Computed values

We ran a collision-limit estimate on CCSD(T)//PBE0-D3(BJ) on the gas-phase reaction [Mg(SH)2]2 → 2 Mg(SH)2 (remark: not checked against measurements) and found that its maximum possible log10 k∞ at 200 °C, k∞ in s⁻¹ is -1.0, its maximum possible log10 k∞ at 300 °C, k∞ in s⁻¹ is 2.4 and its maximum possible log10 k∞ at 400 °C, k∞ in s⁻¹ is 4.8. When the gas-phase reaction In(OEt) → In + OEt is calculated with a collision-limit estimate on CCSD(T)//PBE0-D3(BJ) (remark: not checked against measurements; spin-orbit coupling is treated only roughly), the maximum possible log10 k∞ at 200 °C, k∞ in s⁻¹ is -20.8, the maximum possible log10 k∞ at 300 °C, k∞ in s⁻¹ is -14.2 and the maximum possible log10 k∞ at 400 °C, k∞ in s⁻¹ is -9.6. When the gas-phase reaction CdF2 → CdF + F is calculated with a collision-limit estimate on ωB97M(2)//PBE0-D3(BJ) (remark: not checked against measurements), the maximum possible log10 k∞ at 200 °C, k∞ in s⁻¹ is -30.0, the maximum possible log10 k∞ at 300 °C, k∞ in s⁻¹ is -21.8 and the maximum possible log10 k∞ at 400 °C, k∞ in s⁻¹ is -16.0. We ran a collision-limit estimate on CCSD(T)//PBE0-D3(BJ) on the gas-phase reaction Sb(NEtMe)3 → Sb(NEtMe)2 + NEtMe (remark: not checked against measurements) and found that its maximum possible log10 k∞ at 200 °C, k∞ in s⁻¹ is -5.0, its maximum possible log10 k∞ at 300 °C, k∞ in s⁻¹ is -0.5 and its maximum possible log10 k∞ at 400 °C, k∞ in s⁻¹ is 2.7. When the gas-phase reaction Ti(SiMe3)(NMe2)3 → Ti(NMe2)3 + SiMe3 is calculated with a collision-limit estimate on r2SCAN-D4//PBE0-D3(BJ) (remark: not checked against measurements), the maximum possible log10 k∞ at 200 °C, k∞ in s⁻¹ is -4.8, the maximum possible log10 k∞ at 300 °C, k∞ in s⁻¹ is -0.6 and the maximum possible log10 k∞ at 400 °C, k∞ in s⁻¹ is 2.4. We ran a collision-limit estimate on r2SCAN-D4//PBE0-D3(BJ) on the gas-phase reaction InCl2(iPr-amd) → InCl2 + iPr-amd (iPr-amd: N,N'-diisopropylacetamidinato) (remark: not checked against measurements) and found that its maximum possible log10 k∞ at 200 °C, k∞ in s⁻¹ is -16.1, its maximum possible log10 k∞ at 300 °C, k∞ in s⁻¹ is -9.7 and its maximum possible log10 k∞ at 400 °C, k∞ in s⁻¹ is -5.2. We ran a collision-limit estimate on CCSD(T)//PBE0-D3(BJ) on the gas-phase reaction AlH2I → AlH2 + I (remark: not checked against measurements) and found that its maximum possible log10 k∞ at 200 °C, k∞ in s⁻¹ is -22.6, its maximum possible log10 k∞ at 300 °C, k∞ in s⁻¹ is -15.9 and its maximum possible log10 k∞ at 400 °C, k∞ in s⁻¹ is -11.1. When the gas-phase reaction ReH(CO)5 → Re(CO)5 + H is calculated with a collision-limit estimate on PBE0-D3(BJ) (remark: not checked against measurements), the maximum possible log10 k∞ at 200 °C, k∞ in s⁻¹ is -15.6, the maximum possible log10 k∞ at 300 °C, k∞ in s⁻¹ is -10.0 and the maximum possible log10 k∞ at 400 °C, k∞ in s⁻¹ is -6.0. When the gas-phase reaction Li(guan) → Li + guan (guan: N,N'-diisopropyl-2-dimethylamidoguanidinato) is calculated with a collision-limit estimate on PBE0-D3(BJ) (remark: not checked against measurements), the maximum possible log10 k∞ at 200 °C, k∞ in s⁻¹ is -20.9, the maximum possible log10 k∞ at 300 °C, k∞ in s⁻¹ is -14.3 and the maximum possible log10 k∞ at 400 °C, k∞ in s⁻¹ is -9.7. When the gas-phase reaction SiF3(OtBu) → SiF2(OtBu) + F is calculated with a collision-limit estimate on CCSD(T)//PBE0-D3(BJ) (remark: not checked against measurements), the maximum possible log10 k∞ at 200 °C, k∞ in s⁻¹ is -58.3, the maximum possible log10 k∞ at 300 °C, k∞ in s⁻¹ is -45.0 and the maximum possible log10 k∞ at 400 °C, k∞ in s⁻¹ is -35.7. We ran a collision-limit estimate on r2SCAN-D4//PBE0-D3(BJ) on the gas-phase reaction BiCl2(NHMe) → BiCl2 + NHMe (remark: not checked against measurements) and found that its maximum possible log10 k∞ at 200 °C, k∞ in s⁻¹ is -2.7, its maximum possible log10 k∞ at 300 °C, k∞ in s⁻¹ is 1.0 and its maximum possible log10 k∞ at 400 °C, k∞ in s⁻¹ is 3.7. When the gas-phase reaction Si(NHEt)(NMe2)3 → Si(NMe2)3 + NHEt is calculated with a collision-limit estimate on CCSD(T)//PBE0-D3(BJ) (remark: not checked against measurements), the maximum possible log10 k∞ at 200 °C, k∞ in s⁻¹ is -27.7, the maximum possible log10 k∞ at 300 °C, k∞ in s⁻¹ is -19.2 and the maximum possible log10 k∞ at 400 °C, k∞ in s⁻¹ is -13.3. We ran a collision-limit estimate on ωB97M(2)//PBE0-D3(BJ) on the gas-phase reaction SbH2(OtBu) → SbH2 + OtBu (remark: not checked against measurements) and found that its maximum possible log10 k∞ at 200 °C, k∞ in s⁻¹ is -11.9, its maximum possible log10 k∞ at 300 °C, k∞ in s⁻¹ is -6.6 and its maximum possible log10 k∞ at 400 °C, k∞ in s⁻¹ is -2.9. We ran a collision-limit estimate on PBE0-D3(BJ) on the gas-phase reaction GeHMe3 → GeHMe2 + Me (remark: not checked against measurements) and found that its maximum possible log10 k∞ at 200 °C, k∞ in s⁻¹ is -17.1, its maximum possible log10 k∞ at 300 °C, k∞ in s⁻¹ is -10.8 and its maximum possible log10 k∞ at 400 °C, k∞ in s⁻¹ is -6.4. We ran a collision-limit estimate on r2SCAN-D4//PBE0-D3(BJ) on the gas-phase reaction Mg(acac)2 → Mg(acac) + acac (acac: acetylacetonato) (remark: not checked against measurements) and found that its maximum possible log10 k∞ at 200 °C, k∞ in s⁻¹ is -35.6, its maximum possible log10 k∞ at 300 °C, k∞ in s⁻¹ is -25.7 and its maximum possible log10 k∞ at 400 °C, k∞ in s⁻¹ is -18.7. We ran a collision-limit estimate on r2SCAN-D4//PBE0-D3(BJ) on the gas-phase reaction Zr(SiH3)(NMe2)3 → Zr(NMe2)3 + SiH3 (remark: not checked against measurements) and found that its maximum possible log10 k∞ at 200 °C, k∞ in s⁻¹ is -10.6, its maximum possible log10 k∞ at 300 °C, k∞ in s⁻¹ is -5.5 and its maximum possible log10 k∞ at 400 °C, k∞ in s⁻¹ is -2.0.